Calculated properties

Q: What does r²SCAN give for a nanosheet of SnGeO3 (R-3) (2-layer stack)?
A: The E_vac − E_VBM is 5.32 eV.

Q: What does HSE give for the TlCu3Se2(100) surface (C2/m) (film 13.8 angstroms in thickness)?
A: The E_vac − E_VBM is 4.34 eV.